MgHgTe2 (space group P3m1) / DD-RSH-CAM / computed band gap: 1.15 eV
SrAu2As2 (space group I4/mmm, #139) / PBEsol / formation energy per atom: -0.48 eV per atom
In2NAs (space group P3m1, #156), (10-10) biaxial strain, ε_∥ = +3%, ε_⊥ = 0 / r²SCAN / mean distance to the closest neighbouring atom: 2.327 Å / shortest In–X distance (X in the first shell): 2.201 Å / longest center-to-vertex distance in the In coordination polyhedron: 2.372 Å
K2SrCdNiS4 (space group Cm, #8) / PBEsol / formation energy per atom: -1.03 eV per atom